DFT results

- orthorhombic IrPbTlO₄ in Imma, orthorhombic: r2SCAN thallium 6s occupation number per atom 1.7, centre of gravity of the occupied Tl 6s states with respect to the Fermi energy -4.23 eV, thallium 6p occupation number per atom 0.7, centre of gravity of the occupied Tl 6p states with respect to the Fermi energy -3.88 eV, lead 6s occupation number per atom 1.6, centre of gravity of the occupied Pb 6s states with respect to the Fermi energy -6.92 eV
- Zr2IrPd in Amm2: r2SCAN reflectance at 450 nm 49 %, reflectance at 550 nm 51 %, reflectance at 633 nm 55 %, reflectance at 650 nm 54 %
- tetragonal InRh₂Sc in P4/mmm, tetragonal: r2SCAN incompressibility 164 GPa
- orthorhombic WBeZn₂N₄ in Pmn2₁, orthorhombic: r2SCAN shifted to the HSE06 gap real part of the refractive index for E ∥ a at 589 nm 2.54, nb(589 nm) 2.58, RI at 589 nm (along c) 2.65
- orthorhombic Ag₄Sr₃Sb₄ in Immm, orthorhombic: r2SCAN+rVV10 free-carrier plasma energy without interband screening 2.19 eV, lowest of the three principal unscreened plasma energies 0.77 eV, lowest plasmon energy 12.06 eV, solar absorptance αs (opaque) 59 %, daylight transmittance of a 10 nm film 26 %, hyperbolic window width 0.29 eV
- tetragonal AgMnY₂C in P4/mmm, tetragonal: r2SCAN resistivity–mean free path product along the worst axis 26.4 ×10⁻¹⁶ Ω m²
- monoclinic PaPb₂Li₃Se₆ in C2/m, monoclinic: r2SCAN+rVV10 selenium 4p occupation number per atom 4.6, occupied Se 4p band center relative to the valence band maximum -2.13 eV
- cubic IrMgLi₂ in P4̄3m, cubic: r2SCAN formation energy -0.15 eV/atom